formula	symmetry	case	method	remark	result
monoclinic InGaZnO4	No. 10	phosphorus dopant on an oxygen site (PO), with an ordered cation distribution, O site with local environment 3 In + 1 Zn, mean neighbour distance 2.12 Å, net spin moment 0 μB when the charge is +7 and 1 μB when it is +6, in a metastable geometry when it is +7	DD-r2SCAN	it has rearranged away from the named sites; one charge is never the lowest (negative U); an unsure charge correction	total mass-weighted distortion ΔQ (+7/+6) 9.99 amu^½ Å; largest shift in atomic position between the relaxed +7 and +6 charge states 0.68 Å
low-cristobalite SiO2(101) (single-silanol coverage: 4.9 nm⁻²)	-	band of the bend of OH bonded to Si (mixed with the motion of the slab's own bonds; Si-O stretch of OH bonded to Si; the 3rd highest in wavenumber of 3 such; one mode per cell) at the reacting site after the step Mo(CO)6 → Mo(CO)5* + CO, 1.6 nm² supercell	PBEsol	such values missed their lab check in r2SCAN+rVV10; the product may have lower forms; less sure, as it couples to atoms that were held	band position (harmonic approximation) 811 cm^-1
ZrCl4 on aminated m-HfO2(001) (3.8 bridging NH2 and 3.8 bridging OH per nm²)	-	0.95 intact molecules per nm²	r2SCAN+rVV10	the surface is metastable, as it has a lower form	Bader net charge on the adsorbed molecule or its fragments -0.14 e; ΔE_vac on adsorption 1.42 eV
vapor-phase abstraction reaction between CuCl and SiH3 that yields a free Cu atom and SiH3Cl	-	-	PBE0-D3(BJ)//ωB97X-D3(BJ)	the same calculation in ωB97M-V missed its lab check on transition metals' reaction enthalpies	ΔrH(298 K) -94.3 kJ mol⁻¹
HfB2	P6/mmm	dissolved Ru, rich limits set by the pure elements or spontaneous vacancies, ignoring other compounds	r2SCAN	this method missed its lab check; may not be converged with the cell's size; this route is in doubt	Hf-rich equilibrium activation enthalpy of diffusion via V_Hf, with its most stable site as the zero of energy 9.60 eV; equilibrium activation energy for diffusion by the Hf vacancy mechanism, relative to its most stable site (B-rich limit) 6.22 eV
amorphous In-Ga-Zn-O (In:Ga:Zn = 3:2:1)	-	O atom (bonded to 2 In and 1 Zn at 1.91 to 2.12 Å), defect-free quenched configuration #1	r2SCAN with semicore states	such values missed their lab check; a learned potential made the glass	nuclear quadrupole coupling constant C_Q of ¹⁷O 4.86 MHz
an isolated pair of neutral Zn and Kr atoms	-	lowest electronic state found, relative to the separate atoms	scalar-relativistic MP2	not checked against measurements	E_int at R = 0.8 Å 317.4 eV; E_int at R = 0.9 Å 190.1 eV; E_int at R = 1 Å 119.4 eV; E_int at R = 1.1 Å 77.61 eV; E_int at R = 1.2 Å 51.57 eV; E_int at R = 1.3 Å 34.71 eV
freestanding (010)-oriented ZrO2 thin film 6 cation layers thick, cut from the ferroelectric orthorhombic Pca2_1 phase	-	c as the polar axis, biaxial strain of +1.5%, no adsorbates	r2SCAN+rVV10	this method missed its lab check; it may have no barrier to the lower form; only metastable	bulk-referenced out-of-plane strain between cation planes 1 and 2 (labeled from the surface, two-face average) -4.3 %; bulk-referenced out-of-plane strain between cation planes 2 and 3 (labeled from the surface, two-face average) 0.5 %; bulk-referenced out-of-plane strain between cation planes 3 and 4 (labeled from the surface, two-face average) -1.3 %
pre-reaction complex of the gas-phase insertion TaCl5 + SiH2 → Ta(SiH2Cl)Cl4	-	calculated as a singlet	PW6B95-D3(BJ)//ωB97X-D3(BJ)	not checked against measurements	H(298 K) − ΣH(free reactants, 298 K) -121.5 kJ mol⁻¹
a-Ga-Zn-O (cation ratio Ga:Zn = 1:5)	-	Zn atom (neighbours O at 1.94, 1.95, 2.00 and 2.08 Å; nearest metal Ga at 2.84 Å; 4.69 Å from the defect) at an O vacancy (charge +1; the missing O was bonded to 1 Ga and 3 Zn; nearest metals Ga at 1.7 Å, Zn at 1.9 Å, Zn at 2.5 Å, Zn at 2.7 Å and Ga at 3.2 Å)	r2SCAN	a learned potential made the glass; this form is never the stable one in HSE06	local s spin magnetization inside the PAW sphere 0.002 electrons; atomic p spin population (PAW sphere) 0.002 electrons; d-projected spin population within the atomic PAW sphere 0.003 electrons
gaseous TaI	-	name: tantalum monoiodide	B2GP-PLYP-D3(BJ)//ωB97X-D3(BJ)	not checked against measurements; includes a large, rough spin-orbit shift; a ground state's spin is unsure	electron affinity (adiabatic) 1.80 eV
sphalerite-structure AlN:Sc (20.8 at.% of cations)	-	zero pressure, one Al38Sc10N48 SQS	r2SCAN+rVV10	not checked against measurements	energy relative to the wurtzite-type (B4) structure 89.2 meV per formula unit
the gas-phase dissociative ionization e⁻ + Lu(OH)3 → Lu(OH)2⁺ + OH + 2 e⁻	-	-	CCSD(T)//ωB97X-D3(BJ)	not checked against measurements	Eth (thermochemical, 0 K) 11.24 eV
HCHO surface species on tetragonal MoSi2(110) with Mo and Si in the outermost layer	-	-	detailed balance with unit sticking on rev-vdW-DF2	this method missed its lab check on binding energies	desorption rate constant at 200 °C, log10(k/s⁻¹) -2.2; desorption rate constant at 300 °C, log10(k/s⁻¹) 1.2; desorption rate constant at 400 °C, log10(k/s⁻¹) 3.6
gaseous SnH2(NHMe2)	-	name: (dimethylamine)dihydridotin	binary-encounter-Bethe (BEB) theory on Hartree-Fock orbitals with an ωB97M-V threshold	not checked against measurements	electron-impact total ionization cross section (TICS) at 8 eV 0.190 Å²; electron-impact total ionization cross section (TICS) at 10 eV 1.12 Å²; electron-impact total ionization cross section (TICS) at 12 eV 2.22 Å²; electron-impact total ionization cross section (TICS) at 15 eV 3.84 Å²; electron-impact total ionization cross section (TICS) at 20 eV 6.67 Å²; electron-impact total ionization cross section (TICS) at 30 eV 10.5 Å²
hexagonal VSi2	No. 180	germanium dopant on a vanadium site (Ge(V))	r2SCAN	-	point-defect relaxation volume from a 243-site supercell calculation 8.1 Å^3; shortest defect–Si distance 2.52 Å; displacement of the Ge defect atom from its site center 0.37 Å; Bader charge of the Ge defect atom -0.16 e
gaseous Ga(OAc)2	-	name: bis(acetato)gallium	ωB97M-V without VV10//ωB97X-D3(BJ)	not checked against measurements	rotationally averaged electronic polarisability in the static limit 13.4 Å^3
gaseous TaI5	-	name: tantalum pentaiodide	ωB97X-D3(BJ)	-	stockholder (Hirshfeld) charge on Ta 0.34 e; minimum Hirshfeld charge on a single I atom -0.10 e; most positive stockholder (Hirshfeld) charge of any I atom -0.05 e
bare Mo(110)	-	reaction C2H5S* + H2 → C2H6S + H* at a full inhibitor layer of diethyl sulfide (bound by Et2S → C2H5S* + C2H5*; 2.6 per nm²), 1.54 nm² cell, gas at 10 Pa	transition-state theory on optB88-vdW//r2SCAN+rVV10	r2SCAN+rVV10 missed its lab check on layers' densities and losses; the reference surface relaxed to a lower form	kB T² d ln k_des/dT for the gaseous product at 250 °C 1.36 eV; log10(k_des/s⁻¹) of the gaseous product at 250 °C 4.9
pair of neutral K and Y atoms in vacuum	-	collision: head-on, energy: CM frame, electronic state: lowest found	scalar-relativistic r2SCAN	not checked against measurements	distance of closest approach r0 at E = 1000 eV 0.553 Å; distance of closest approach r0 at E = 3000 eV 0.3793 Å
amorphous Si3N4 with 4.3 NH2 and 4.3 NH per nm²	-	reaction NH2* + Si(OH)(OtBu)3 → C12H27O4Si* + NH3 (Si(OH)(OtBu)3 = tris(tert-butoxy)(hydroxy)silane), 1.16 nm² cell, gas at 10 Pa	transition-state theory on HSE06-D3(BJ)//r2SCAN+rVV10	r2SCAN+rVV10 missed its lab check on sticking probabilities; a lower path may exist; crowded by its periodic images; its edge-sharing tetrahedra may be unusually reactive; one patch of a glass that a learned potential made; the slab has a lower form; with estimated vibrations	log10 of net reaction events per site per second at 150 °C, disregarding competing reactions -4.3; log10 of net reaction events per site per second at 250 °C, disregarding competing reactions -2.5; log10 of net reaction events per site per second at 350 °C, disregarding competing reactions -2.8; log10 of net reaction events per site per second at 450 °C, disregarding competing reactions -3.0
bare W(110)	-	MoF6 adsorbed on a full inhibitor layer of butanethiol (bound by BuSH → C4H9* + S* + ½ H2; 2.7 per nm²), 1.48 nm² cell	r2SCAN+rVV10	the inhibitors move aside, over an unknown barrier	minimum F(molecule)–W(surface) distance 2.08 Å; height of the precursor's Mo relative to the undisturbed layer's topmost non-H atom -0.8 Å; sum of the Bader net atomic charges over the adsorbed molecule -1.57 e
gaseous Sn(OH)(dmap)	-	name: (1-dimethylamino-2-propoxo)(hydroxo)tin	B2GP-PLYP-D3(BJ)//ωB97X-D3(BJ)	not checked against measurements; the ion is at best metastable	E(neutral) − E(anion) at the rearranged anion geometry 1.06 eV
anatase TiO2	I41/amd	Al on Ti's site, in its lowest form at each charge	HSE06	not checked against measurements	ΔEf (q = -1, EF = E_VBM) at a hydrostatic volume change ΔV/V0 = -1.5% -69 meV; ΔE_form (-2% biaxial strain, (001) plane, q = -1, EF at VBM) 30 meV; ΔE^f (q = -1, EF = Ev, σ ∥ [100], ε = -1%) 9 meV
gas-phase reaction Ti(NiPr2)(OMe)3 → Ti(OMe)3 + NiPr2	-	-	ωB97M(2)//PBE0-D3(BJ)	not checked against measurements	BDE_298 297.8 kJ mol⁻¹
rhombohedral Al2O3	No. 167	corundum structure, uniaxial tension along [2-1-10], all other stress components relaxed	PBEsol	not checked against measurements; in r2SCAN an instability sets in before the peak	engineering tensile strain at peak stress 15 %
clean RuAl(110)	-	surface Ru atom (bonded to 6 Al and 4 Ru, and to 2 C and Co of the adsorbate; 0.1 Å above the adsorbate-free surface's top heavy atom) beside reacted dicobalt hexacarbonyl tert-butylacetylene (split into C10H9Co2O4 (on Al and Ru), 2 × CO (on Ru) and H (on Ru)), coverage 1.00 × 10¹⁴ cm⁻²	RPBE ΔSCF on r2SCAN+rVV10 geometries	its lab check passed, but had no case like this; other products may be lower	Ru 3d5/2 core-level shift with respect to the substrate line 0.68 eV
amorphous In-Ga-Zn oxide (In:Ga:Zn = 5:1:3)	-	O atom (neighbours Ga at 1.86 Å (which has 4 O), In at 2.10 Å (5 O), In at 2.27 Å (6 O); 2.73 Å from the defect) at an O vacancy (charge +2; the missing O was bonded to 1 In, 1 Ga and 2 Zn; nearest metals Zn at 2.0 Å, Zn at 2.3 Å, In at 2.6 Å, Ga at 2.9 Å and Ga at 3.2 Å)	r2SCAN with a full core hole	such values missed their lab check; a learned potential made the glass; includes a lasting rearrangement of the glass	O K-edge NEXAFS onset shift referenced to the same atom without the defect -0.61 eV; centre-of-gravity shift of the O K-edge absorption spectrum with respect to the same atom in the defect-free cell -0.20 eV
Co(CO)3 on Co/Si-terminated CoSi(100)	-	-	rev-vdW-DF2	some starts fell apart, so it may be short-lived	shortest Co–Si bond length between adsorbate and surface 2.12 Å; shortest Co(adsorbate)–Co(surface) bond length 2.62 Å; shortest C–Co bond length between adsorbate and surface 1.83 Å; longest intra-adsorbate Co-C bond length 2.01 Å; longest intra-adsorbate C-O bond length 1.18 Å
CaF2	Fm-3m	B on Ca's site	G0W0@r2SCAN + r2SCAN relaxation energies	the host's gap may be too narrow; not converged with the cell's size; not checked against measurements	(−/2−) CTL above the VBM 10.06 eV
pre-reaction complex of the gas-phase ligand exchange InCl3 + Al(C2H5)3 → In(C2H5)Cl2 + Al(C2H5)2Cl	-	calculated as a singlet	ωB97X-D3(BJ)	-	relative entropy at 298 K and 1 bar (vs. separated reactants) -180.6 J/(mol K); In–C bond length (additional bond between the reactants) 2.69 Å; Mayer bond order (MBO) of the additional In–C bond linking the reactants 0.24; Hirshfeld charge of the first reactant fragment 0.10 e
N_O defect in a-In-Ga-O (In/Ga = 1/1)	-	where the host O had bonds of 1.81 Å to Ga and 2.05 and 2.21 Å to In, Fermi level at the bottom of the conduction band, with respect to 1/2 N2 and 1/2 O2	HSE06	a learned potential made the glass; not checked against measurements, and a related check on crystals missed; a single hole may be bound too weakly; one site in one model	ΔEf (charge 0) 4.84 eV